Q: What does DFT-r2SCAN give for an isolated Sn solute atom in Ir2B (P6_3/mmc)?
A: The heat of solution of Sn on Ir's site is 1.13 eV, the heat of solution of Sn on Ir's site at saturation is 1.74 eV and the change of volume by one atom of Sn on Ir's site is 5.9 Å³.